Computed values

* Al(N(CH3)2)2Cl adsorbed on Al/Cu-terminated θ-CuAl2(101): detailed balance with unit sticking on optB88-vdW//rev-vdW-DF2 (remark: the same calculation in rev-vdW-DF2 missed its lab check on binding energies) log10 of the desorption rate constant in s⁻¹ (200 °C) -6.6, log10 of the desorption rate constant in s⁻¹ (300 °C) -2.1, log10 of the desorption rate constant in s⁻¹ (400 °C) 1.1
* adsorbed NH3 on Ir(100): detailed balance with unit sticking on rev-vdW-DF2 (remark: this method missed its lab check on binding energies) log10 of the desorption rate constant in s⁻¹ (200 °C) 1.6, log10 of the desorption rate constant in s⁻¹ (300 °C) 4.0, log10 of the desorption rate constant in s⁻¹ (400 °C) 5.6
* Al(CH2CHCH2)Cl2 adsorbed on the (10-11) facet of Ni2Al3 with Al as the terminating layer: detailed balance with unit sticking on optB88-vdW//rev-vdW-DF2 (remark: the same calculation in rev-vdW-DF2 missed its lab check on binding energies) log10 of the desorption rate constant in s⁻¹ (200 °C) -10.8, log10 of the desorption rate constant in s⁻¹ (300 °C) -5.6, log10 of the desorption rate constant in s⁻¹ (400 °C) -1.9
* AlH(CH3)Cl adsorbed on RuAl(110) exposing both Al and Ru atoms: detailed balance with unit sticking on r2SCAN+rVV10//rev-vdW-DF2 (remark: the same calculation in rev-vdW-DF2 missed its lab check on binding energies; the slab's lower magnetic state isn't used) log10 of the desorption rate constant in s⁻¹ (200 °C) -17.1, log10 of the desorption rate constant in s⁻¹ (300 °C) -11.1, log10 of the desorption rate constant in s⁻¹ (400 °C) -7.0